rev-vdW-DF2 with HSE06 band edges predicts that an interstitial fluorine atom (F$_{\mathrm{i}}$) in ordered In$_{0.75}$Al$_{0.25}$As (P$\bar{4}$3m) (an ordered alloy, with the pure elements as reservoirs) (remark: a lower state may be missing; not checked against measurements) has a formation energy with the Fermi level at midgap of -2.84 eV and a most stable charge state with the Fermi level at midgap of -1 e.
HSE06 hybrid DFT predicts that a lead dopant on a tin site (Pb$_{\mathrm{Sn}}$) in alpha-SnO (with the pure elements as reservoirs) (remark: an unsure finite-size correction; not checked against measurements) has a formation energy with the Fermi level at midgap of 0.28 eV, a most stable charge state with the Fermi level at midgap of 0.00 e and a formation energy at the VBM for charge state 0 of 0.28 eV.
r²SCAN with HSE06 band edges gives a palladium dopant on a silicon site (Pd$_{\mathrm{Si}}$) in Si$_{2}$ON$_{2}$ (Cmc2$_{1}$) (with the pure elements as reservoirs) (remark: not converged with the cell's size; not checked against measurements) a formation energy with the Fermi level at midgap of 8.37 eV and a most stable charge state with the Fermi level at midgap of -1 e.
rev-vdW-DF2 with HSE06 band edges gives Cu on Al's site in YAl3N4 (Cm) (an ordered alloy, on the 2a site with 4 N neighbours at a mean 1.96 Å, with the pure elements as reservoirs) (remark: not checked against measurements) a formation energy with the Fermi level at midgap of 4.62 eV and a most stable charge state with the Fermi level at midgap of -1 e.
rev-vdW-DF2 with HSE06 band edges predicts that an interstitial magnesium atom (Mg$_{\mathrm{i}}$) in 3R-MoS$_{2}$ (R3m) (with the pure elements as reservoirs) (remark: a lower state may be missing; not checked against measurements) has a formation energy with the Fermi level at midgap of -0.07 eV and a most stable charge state with the Fermi level at midgap of 2 e.
HSE06 hybrid DFT gives a boron dopant on a phosphorus site (B$_{\mathrm{P}}$) in ordered InAs$_{0.25}$P$_{0.75}$ (P$\bar{4}$3m) (an ordered alloy, with the pure elements as reservoirs) (remark: not checked against measurements) a formation energy with the Fermi level at midgap of 3.59 eV, a most stable charge state with the Fermi level at midgap of -2 e, a formation energy at the VBM for charge state -1 of 4.22 eV and a formation energy at the VBM for charge state -2 of 4.74 eV.
rev-vdW-DF2 with HSE06 band edges predicts that a magnesium dopant on an arsenic site (Mg$_{\mathrm{As}}$) in α-As$_{2}$Se$_{3}$ (on the 4e site with 3 Se neighbours at a mean 2.42 Å, with the pure elements as reservoirs) (remark: not checked against measurements) has a formation energy with the Fermi level at midgap of -1.29 eV and a most stable charge state with the Fermi level at midgap of -1 e.
r²SCAN+rVV10 with HSE06 band edges predicts that an interstitial carbon atom (C$_{\mathrm{i}}$) in hexagonal BN (with the pure elements as reservoirs) (remark: a lower state may be missing; not checked against measurements) has a formation energy with the Fermi level at midgap of 6.67 eV and a most stable charge state with the Fermi level at midgap of -1 e.
r²SCAN with HSE06 band edges predicts that an indium dopant on a titanium site (In$_{\mathrm{Ti}}$) in macedonite (PbTiO$_{3}$) (with the pure elements as reservoirs) (remark: not checked against measurements) has a formation energy with the Fermi level at midgap of 5.12 eV and a most stable charge state with the Fermi level at midgap of -1 e.
HSE06 hybrid DFT predicts that an iron dopant on a gallium site (Fe$_{\mathrm{Ga}}$) in ZnInGaO$_{4}$ (R3m) (with the pure elements as reservoirs) (remark: a hybrid suits this metal reservoir poorly; not checked against measurements) has a formation energy with the Fermi level at midgap of 0.64 eV, a most stable charge state with the Fermi level at midgap of 0.00 e, a formation energy at the VBM for charge state +1 of -0.11 eV and a formation energy at the VBM for charge state 0 of 0.64 eV.
HSE06 hybrid DFT predicts that a tin dopant on a hafnium site (Sn$_{\mathrm{Hf}}$) in baddeleyite-type HfO$_{2}$ (with the pure elements as reservoirs) (remark: a hybrid suits this metal reservoir poorly; not checked against measurements) has a formation energy with the Fermi level at midgap of 6.43 eV, a most stable charge state with the Fermi level at midgap of 0.00 e, a formation energy at the VBM for charge state 0 of 6.43 eV and a formation energy at the VBM for charge state -2 of 15.48 eV.
r²SCAN with HSE06 band edges gives a chromium dopant on a silicon site (Cr$_{\mathrm{Si}}$) in ordered Ge$_{0.25}$Si$_{0.75}$ (P$\bar{4}$m2) (an ordered alloy, on the 2g site with 2 Si + 2 Ge neighbours at a mean 2.38 Å, with the pure elements as reservoirs) (remark: not checked against measurements) a formation energy with the Fermi level at midgap of 2.12 eV and a most stable charge state with the Fermi level at midgap of 0.00 e.
r²SCAN with HSE06 band edges gives an arsenic dopant on a tantalum site (As$_{\mathrm{Ta}}$) in ferroelectric LiTaO$_{3}$ (with the pure elements as reservoirs) (remark: not checked against measurements) a formation energy with the Fermi level at midgap of 7.05 eV and a most stable charge state with the Fermi level at midgap of 0.00 e.
rev-vdW-DF2 with HSE06 band edges gives an interstitial platinum atom (Pt$_{\mathrm{i}}$) in beta-Si$_{3}$N$_{4}$ (with the pure elements as reservoirs) (remark: a lower state may be missing; not checked against measurements) a formation energy with the Fermi level at midgap of 4.12 eV and a most stable charge state with the Fermi level at midgap of 0.00 e.
r²SCAN+rVV10 with HSE06 band edges gives an interstitial tantalum atom (Ta$_{\mathrm{i}}$) in 2H-MoSe$_{2}$ (with the pure elements as reservoirs) (remark: a lower state may be missing; not checked against measurements) a formation energy with the Fermi level at midgap of 4.08 eV and a most stable charge state with the Fermi level at midgap of 2 e.
HSE06 hybrid DFT gives an antimony dopant on a sulfur site (Sb$_{\mathrm{S}}$) in tungstenite (WS$_{2}$) (P6$_{3}$/mmc) (with the pure elements as reservoirs) (remark: not checked against measurements) a formation energy with the Fermi level at midgap of 2.27 eV, a most stable charge state with the Fermi level at midgap of -1 e, a formation energy at the VBM for charge state 0 of 2.97 eV and a formation energy at the VBM for charge state -1 of 3.06 eV.